diamond cubic Si (Fd-3m), Au on Si's site next to interstitial C, charge 0, spin 3/2, about Cs symmetry
functional: hybrid DFT (HSE06)
remark: a state with opposed spins is lower; the ground state is unsure
net unpaired spin on all gold atoms combined: 0.30 electrons
net unpaired spin on all carbon atoms combined: 0.59 electrons
net unpaired spin on all silicon atoms combined: 2.10 electrons

α-quartz SiO2 (P3221), interstitial Au, charge +2, spin 1/2, about C2 symmetry
functional: r²SCAN on HSE06 geometries
net unpaired spin on all gold atoms combined: 0.55 electrons
net unpaired spin on all oxygen atoms combined: 0.46 electrons
net unpaired spin on all silicon atoms combined: -0.01 electrons